Within r2SCAN, tetragonal LaMn2Si2 (I4/mmm) (transition: Néel) is found to have a ΔE (magnetically ordered → spin-disordered) of 106 meV per spin, a fraction of the local moment magnitude retained in the spin-disordered state of 100 % and a P(spin-disordered) − P(spin-ordered) of 0.4 GPa.